When polar orthorhombic (Pca21) HfO2 with Sr on 6.25% of the cation sites and compensating vacancies on 3.12% of the O sites (stress-free, one quasi-random Hf30Sr2O62 cell) is calculated with LDA (remark: not checked against measurements), the lattice constant a is 5.206 angstrom, the lattice parameter b is 4.981 angstrom and the lattice constant c is 5.047 angstrom.

When cleavage on the (100) plane of TaC (Fm-3m) is calculated with r2SCAN (remark: this method missed its lab check; leaves out plastic flow and lattice trapping), the minimum Griffith mode-I fracture toughness over crack-front directions is 1.45 MPa m^0.5 and the highest mode-I Griffith critical stress intensity K_G among all crack-front directions is 1.46 MPa m^0.5.

When an m-Hf₀.₅Zr₀.₅O₂ (010) slab in vacuum (P21/c, 6 cation layers) (3 H₂O adsorbed on each side of the slab per 27 Å² cell, alternating Hf and Zr cation planes) is calculated with one-shot HSE06 on r2SCAN+rVV10 orbitals and geometries (remark: not checked against measurements; some molecules are loosely bound and turn easily; sensitive to the arrangement of H), the change in ionization potential relative to the bare film (from the bulk VBM, averaged over both surfaces) is -2.41 eV.

When missing O atom near the interface of amorphous HfO₂ with amorphous InGa₃Zn₂O₈ (site in the amorphous HfO₂ film, 3.0 Å off interface 2, CN = 3 (Hf), electron chemical potential at the a-InGa₃Zn₂O₈ VBM, with respect to O₂ molecules) is calculated with r2SCAN (remark: one site in one model; not converged with the cell's size; a lower structure may be missing; not checked against measurements), the formation energy, charge state +2 is 0.57 eV.